First-principles data

Calculations on As on O's site in monoclinic HfO2 (P21/c) (on the O site with 4 Hf neighbours at a mean 2.20 Å, net spin 1 μB at charge +4 and 0 μB at charge +3) with HISS (remark: it has rearranged away from the named sites; one charge is never the lowest (negative U); an unsure charge correction) yield a ΔQ in the one-dimensional configuration coordinate diagram (+4/+3) of 2.54 amu^½ Å and a max. atomic displacement, +4/+3 of 0.10 angstrom.
Calculations on bulk SnO₂ (P42/mnm) in which Bi substitutes for 4.17 mol% of the Sn (dopant density 1.1×10²¹ cm⁻³) (periodic array of neutral dopants, at the undoped r2SCAN lattice, no spin-orbit coupling) with r2SCAN (remark: not checked against measurements; its carriers are neither clearly free nor bound) yield a mean energy of the minority-spin Bi s level in the conduction band (above the valence band edge) of 1.87 eV, a bottom of the minority-spin Bi s level in the conduction band (above the valence band edge) of 1.74 eV, a top of the minority-spin Bi s level in the conduction band (above the valence band edge) of 1.97 eV, a filling of the minority-spin Bi s level in the conduction band of 0.0 % and a share on Bi of the minority-spin Bi s level in the conduction band of 30 %.
With a collision-limit estimate on PBE0-D3(BJ) with Lindemann falloff, we obtain for the gas-phase reaction WOCl → WO + Cl (remark: not checked against measurements; spin-orbit coupling is treated only roughly; a ground state's spin is unsure) a decadic logarithm of the maximum rate coefficient in s⁻¹ at 300 °C in 100 Pa of N₂ of -32.1.
Calculations on an added Cu atom in a-SiBCN (8% H) (mean over cells' lowest sites) with HSE06 on r²SCAN geometries (remark: not checked against measurements; the glass is a bond-switching model; the guest binds to a flaw of the glass in some cells; an electronic state is unsure) yield a trap level E_t − E_v (+/2+) of 0.76 eV.